Simulation summary

GaCuBaSi2 [I-4m2] by PET-OMat-S (machine-learned potential) → heat of formation -0.28 eV per atom
SnSi2P3 [P1] by HSE06+D3(BJ) (remark: doubtful: it includes the strain energy of another functional's geometry) → heat of formation -0.06 eV per atom
Ba4SbTe2I [I4/mmm] by TPSS (remark: doubtful: it includes the strain energy of another functional's geometry) → heat of formation -1.71 eV per atom
IrNiGeSi [Pmn21] by MS-PBEl (remark: doubtful: it includes the strain energy of another functional's geometry) → heat of formation -0.49 eV per atom
AlCa3O4F [I4/mcm] by r2SCAN+D3(BJ)-ATM → heat of formation -3.45 eV per atom
AlAg2Y3 [P-3m1] by GAM (remark: doubtful: it includes the strain energy of another functional's geometry) → heat of formation -0.17 eV per atom
ordered Ta0.5Nb0.5 [Fd-3m] by DFT-HSE06 → heat of formation 0.00 eV per atom
ordered LiIn0.5Ga0.5Se2 [I-4] by r2SCAN+D3(BJ) → heat of formation -1.05 eV per atom
Ga2Zr6P [P-62m] by PET-MAD-S 1.6 (machine-learned potential) → heat of formation -0.75 eV per atom
InZn3Zr4 [P4/mmm] by DFT-HSE06 → heat of formation -0.28 eV per atom
TaB2 [R-3m] by DFT-HSE06 → heat of formation -0.36 eV per atom [experimental value: TaB2 (P6/mmm): formation enthalpy = -50 kcal/mol (298 K)]
ThSrI6 [R-3] by DFT-r2SCAN → heat of formation -1.79 eV per atom
LiScBa2O4 [P4/mmm] by r2SCAN+D3(BJ)-ATM → heat of formation -2.97 eV per atom
Zr3Li [Pmmn] by DFT-HSE06 (remark: doubtful: it includes the strain energy of another functional's geometry) → heat of formation 0.29 eV per atom
ZrNbCGa [P-3m1] by DFT-r2SCAN → heat of formation -0.74 eV per atom
MnCo2CuN [P4/mmm] by DFT (LDA) (remark: doubtful: it includes the strain energy of another functional's geometry) → heat of formation -0.11 eV per atom
ScY3P4 [Pm-3m] by DFT-PBEsol → heat of formation -1.62 eV per atom
HgNaSbS4 [I-4] by r2SCAN+SOC → heat of formation -0.45 eV per atom
ordered Zr0.25Ti0.75Si0.5Ge0.5 [Pm] by DFT-PBEsol → heat of formation -0.78 eV per atom
SnGaAgO4 [I-4] by DFT-HSE06 → heat of formation -1.30 eV per atom
Li4CaSb2 [R-3m] by PET-OMat-S+D3(BJ) (machine-learned potential) → heat of formation -0.80 eV per atom
CdMg5Se6 [P31m] by SCAN+rVV10 (remark: doubtful: it includes the strain energy of another functional's geometry) → heat of formation -1.31 eV per atom
Zn5BeS4Se2 [P3m1] by MACE-MPA-0+D3(BJ) (machine-learned potential) → heat of formation -0.82 eV per atom
ordered Mg0.75Zn0.25Te [P-43m] by DFT-PBEsol → heat of formation -0.71 eV per atom